Calculated properties

crystal & space group & case & method & remark & isotropic ¹⁰⁷Ag hyperfine coupling a [MHz] & axial ¹⁰⁷Ag hyperfine coupling b (A∥ = a + 2b) [MHz] \\
\hline
monoclinic HfO2 & P21/c & Ag on Hf's site, charge 0, spin 1/2, about C1 symmetry, nucleus: Ag with 4 O at 1.94 to 2.01 Å, part of the defect, 3.0 Å from the atom with the most spin & HSE06 hybrid DFT & transition-metal guests' couplings missed their lab check & 2.48 & -0.48 \\
monoclinic ZrO2 & P21/c & Ag on Zr's site, charge -2, spin 1/2, about C1 symmetry, nucleus: Ag with 4 O at 2.07 to 2.21 Å, part of the defect and with the most spin & HSE06 hybrid DFT & transition-metal guests' couplings missed their lab check; the orbital term is left out, and may be large & 123 & 35.4 \\
zinc(II) oxide (ZnO) & - & nitrogen-silver pair (NO–AgZn), charge +2, spin 1, about Cs symmetry, nucleus: Ag with 1 N at 2.13 Å and 2 O at 2.25 Å, part of the defect, 2.13 Å from the atom with the most spin & HSE06 hybrid DFT & transition-metal guests' couplings missed their lab check; the orbital term is left out, and may be large & -51.1 & -6.00 \\